Simulation summary

SrTl (Pm-3m) by r²SCAN => electronic density of states near the Fermi level (within about 0.2 eV) 0.544 states/eV per atom, mean Fermi speed 8.460 10⁵ m/s
MnFeCo3Ni3 (P4mm, No. 99), under biaxial strain of +0.75% in the (001) plane by GGA-PBEsol => electronic density of states near the Fermi level (within about 0.2 eV) 1.200 states/eV per atom, spin polarisation of the electronic states near the Fermi level -2.43 %, largest local spin magnetic moment μ_spin 2.647 μB, E_strain 0.792 meV atom⁻¹, mean in-plane normal stress in the tension-positive convention 1.892 GPa
TiTaNb2N4 (R-3m, No. 166) by GGA-PBEsol => electronic density of states near the Fermi level (within about 0.2 eV) 0.421 states/eV per atom
PtNiCu3 (R3m, No. 160) by r²SCAN => electronic density of states near the Fermi level (within about 0.2 eV) 0.630 states/eV per atom, spin polarisation of the electronic states near the Fermi level -50.55 %, largest local spin magnetic moment μ_spin 0.764 μB
Sn2GePb (Pmm2, No. 25) by GGA-PBE => electronic density of states near the Fermi level (within about 0.2 eV) 0.132 states/eV per atom
VSSe, sheet by r²SCAN (remark: doubtful) => electronic density of states near the Fermi level (within about 0.2 eV) 0.359 states/eV per atom, largest local spin magnetic moment μ_spin 1.221 μB
RuPt (P4/mmm, No. 123), under biaxial strain of +0.8% in the (001) plane by GGA-PBEsol => electronic density of states near the Fermi level (within about 0.2 eV) 1.357 states/eV per atom, mean Fermi speed 4.765 10⁵ m/s, E_strain 2.621 meV atom⁻¹, mean in-plane normal stress in the tension-positive convention 3.648 GPa
Zr2VNb2N5 (R3m) by r2SCAN+rVV10 (remark: doubtful) => electronic density of states near the Fermi level (within about 0.2 eV) 0.512 states/eV per atom
Hf2Zr2CN3 (Imm2, No. 44), under biaxial strain of +2% in the (010) plane by r²SCAN => electronic density of states near the Fermi level (within about 0.2 eV) 0.257 states/eV per atom
GaAl3S4 (I-42m, No. 121), external pressure of 2.5 GPa by GGA-PBEsol => electronic density of states near the Fermi level (within about 0.2 eV) 0.083 states/eV per atom
CsCl-type TiFe by GGA-PBEsol => electronic density of states near the Fermi level (within about 0.2 eV) 0.305 states/eV per atom, mean Fermi speed 4.604 10⁵ m/s
PdPtNi6 (Pmm2), spins alternating (100) planes by GGA-PBEsol => electronic density of states near the Fermi level (within about 0.2 eV) 2.717 states/eV per atom, largest local spin magnetic moment μ_spin 0.308 μB, relative energy E_rel (FM-initialized state taken as zero) 53.07 meV per Ni atom
SnGe (R-3m, No. 166) by GGA-PBEsol => electronic density of states near the Fermi level (within about 0.2 eV) 0.185 states/eV per atom, mean Fermi speed 5.487 10⁵ m/s
1T-platinum diselenide (P-3m1, No. 164), under biaxial strain of +0.75% in the (0001) plane by PBE+D3(BJ) => electronic density of states near the Fermi level (within about 0.2 eV) 0.245 states/eV per atom, E_strain 1.323 meV atom⁻¹, mean in-plane normal stress in the tension-positive convention 1.430 GPa
RuFeNiAl (F-43m, No. 216), ε_[111] = +1.6%, uniaxial by revPBE => electronic density of states near the Fermi level (within about 0.2 eV) 0.753 states/eV per atom, mean Fermi speed 2.479 10⁵ m/s, spin polarisation of the electronic states near the Fermi level -62.22 %, largest local spin magnetic moment μ_spin 2.974 μB
1T'-TaTe2 (C2/m), -1.5% biaxial strain in the (001) plane, other dimensions held by rev-vdW-DF2 => electronic density of states near the Fermi level (within about 0.2 eV) 0.355 states/eV per atom, E_strain 4.525 meV atom⁻¹, mean in-plane normal stress in the tension-positive convention -1.925 GPa
Ta5Nb (Pmm2, No. 25) by GGA-PBE => electronic density of states near the Fermi level (within about 0.2 eV) 0.992 states/eV per atom
CsCl-type NbRu by GGA-PBE => electronic density of states near the Fermi level (within about 0.2 eV) 1.617 states/eV per atom, mean Fermi speed 3.282 10⁵ m/s
Co3NiSiSn (P3m1, No. 156), constrained to the Co3NiSiGe lattice by DFT-LDA => electronic density of states near the Fermi level (within about 0.2 eV) 0.844 states/eV per atom
Ru9Rh (P-6m2, No. 187), (0001) biaxial strain, ε∥ = -3%, ε⊥ = 0 by r²SCAN => electronic density of states near the Fermi level (within about 0.2 eV) 0.749 states/eV per atom, E_strain 67.83 meV atom⁻¹, mean in-plane normal stress in the tension-positive convention -28.88 GPa
MoNbN2 (P-6m2, No. 187) by GGA-PBE => electronic density of states near the Fermi level (within about 0.2 eV) 0.450 states/eV per atom, mean Fermi speed 3.981 10⁵ m/s
RuCoNi2 (R-3m) by PBE+D2 => electronic density of states near the Fermi level (within about 0.2 eV) 1.338 states/eV per atom, mean Fermi speed 2.917 10⁵ m/s, spin polarisation of the electronic states near the Fermi level -33.14 %, largest local spin magnetic moment μ_spin 1.793 μB
Zr2AlN (P63/mmc) by GGA-PBE => electronic density of states near the Fermi level (within about 0.2 eV) 0.380 states/eV per atom
AuBNBr (P3m1, No. 156) by AM05 (remark: doubtful) => electronic density of states near the Fermi level (within about 0.2 eV) 0.190 states/eV per atom
tantalum nitride (P-62m, No. 189), ε_[0001] = -1.6%, uniaxial by GGA-PBE => electronic density of states near the Fermi level (within about 0.2 eV) 0.092 states/eV per atom
TaNbVSi6 (P2, No. 3) by GGA-PBE (remark: doubtful: the k-mesh, or the interpolation on it, may be too coarse) => electronic density of states near the Fermi level (within about 0.2 eV) 0.435 states/eV per atom
TiPt3Si4 (Pm, No. 6), under biaxial strain of +3% in the (001) plane by GGA-PBE (remark: doubtful: the average over energy may be far from the value at the Fermi level itself, and can even change the other way) => electronic density of states near the Fermi level (within about 0.2 eV) 0.572 states/eV per atom
hcp copper by PW91 => electronic density of states near the Fermi level (within about 0.2 eV) 0.318 states/eV per atom, mean Fermi speed 9.821 10⁵ m/s
BiSmCuO4 (I4mm) by GGA-PBEsol => electronic density of states near the Fermi level (within about 0.2 eV) 0.869 states/eV per atom, spin polarisation of the electronic states near the Fermi level 88.95 %, largest local spin magnetic moment μ_spin 5.033 μB
InH2F (P4/mmm, No. 123) by GGA-PBE => electronic density of states near the Fermi level (within about 0.2 eV) 0.070 states/eV per atom
MnNbO2S2 (Pm, No. 6), external pressure of 8 GPa by rSCAN => electronic density of states near the Fermi level (within about 0.2 eV) 0.317 states/eV per atom, spin polarisation of the electronic states near the Fermi level 35.27 %, largest local spin magnetic moment μ_spin 3.227 μB
rock-salt silicon carbide (Fm-3m, No. 225) by GGA-PBEsol => electronic density of states near the Fermi level (within about 0.2 eV) 0.140 states/eV per atom, structural energy difference relative to the Cm form -193.9 meV atom⁻¹